Simulation summary

formula  symmetry  case  method  remark  CBM effective mass [m₀]
SrBi₂SnO₆  No. 146  -  EV93  -  1.20
CsScH₂P₂O₈  No. 14  +4.5% uniaxial strain along [100]  HSE06  -  1.24
Li₂HCl  No. 166  +1% biaxial strain in the (0001) plane  PBEsol  -  0.46
W₃MoS₈  No. 44  at 4 GPa  GFN1-xTB (tight binding)  doubtful  0.99
Mg2GeSiN4  I-42m  -  r2SCAN  -  0.30
1T-HfSe₂  -  -  rev-vdW-DF2  -  0.42
Cd₄STe₃  No. 215  -  PBEsol+D3(BJ)  -  0.07
PbMg₂Se₂Te  No. 156  -  SCAN+rVV10  -  0.27